r2SCAN+D4 predicts that Sb8Te9 [#166] has a crystal density of 6.32 g/cc, a formation energy ΔE_cp relative to the most competing phases of -1 meV per atom and a density of states at the Fermi energy of 0.01 per eV per atom. r2SCAN meta-GGA predicts that MnVSe3 [P21/m] has a crystal density of 5.57 g/cc and a cohesive energy of 3.96 eV atom⁻¹.